With r²SCAN, we obtain for Ca<sub>2</sub>PdO<sub>4</sub> [Cmmm] an E<sub>f</sub> of -2.2 eV per atom. With r²SCAN, we obtain for ZnMgPtSb [F-43m] a volume per atom of 18 Å3/atom.